Calculated properties

Compound	Case	Method	Remark	Saddle-point energy with respect to the gaseous reactant [eV]
elementary step (CH3)2NNH2(ad) → CH3N(CH2)NH2(ad) + H(ad) on acac-modified Mo(110) (ligand density 2.3 nm⁻²)	1.75 nm² cell, acac: acetylacetonate	RPBE//rev-vdW-DF2	the layer has a lower arrangement that the search missed; any barrier to entering the layer is left out	1.22
elementary step CH3CH2OH(ad) → CH3CHOH(ad) + H(ad) on acac-modified Ru(0001) (ligand density 2.5 nm⁻²)	1.59 nm² cell, acac: acetylacetonate	optB88-vdW//rev-vdW-DF2	the same calculation in rev-vdW-DF2 missed its lab check on clean surfaces' barriers; any barrier to entering the layer is left out	-0.10